formula  space group  system  method  remark  result
MnP-type nickel monosilicide  Pnma  uniaxial strain ∥ [010]: +1%  DFT-PBE  -  density of states within about 0.2 eV of the Fermi energy 0.241 states/eV per atom
ordered Ge2.5Si0.5C  R3m  -  GFN1-xTB (tight binding)  -  density of states within about 0.2 eV of the Fermi energy 0.083 states/eV per atom
WMn  Pm-3m  -  PW91  not the ground state  density of states within about 0.2 eV of the Fermi energy 1.498 states/eV per atom; average Fermi velocity 2.939 10⁵ m/s; spin polarization around the Fermi energy 49.41 %; largest single-site spin moment (m_max) 0.487 μB
antiperovskite ZnCNi3  -  -  LDA (VWN)  -  density of states within about 0.2 eV of the Fermi energy 0.825 states/eV per atom
InNaO  P4/mmm  +1% isotropic strain within the (001) plane  rev-vdW-DF2  -  density of states within about 0.2 eV of the Fermi energy 0.228 states/eV per atom; average Fermi velocity 5.461 10⁵ m/s; elastic strain energy 0.887 meV per atom; average of the two in-plane principal stresses (tension taken as positive) 0.842 GPa
Cr3MnSi4  R3  -1.6% isotropic strain within the (0001) plane  DFT (LDA)  -  density of states within about 0.2 eV of the Fermi energy 1.062 states/eV per atom; spin polarization around the Fermi energy 2.97 %; elastic strain energy 9.266 meV per atom; average of the two in-plane principal stresses (tension taken as positive) -7.886 GPa
InF (indium monofluoride)  Pm-3m  -  DFT-PBEsol  -  density of states within about 0.2 eV of the Fermi energy 0.047 states/eV per atom
C15 CaPd2  Fd-3m  at 1.5 GPa  PBE+SOC  -  density of states within about 0.2 eV of the Fermi energy 0.571 states/eV per atom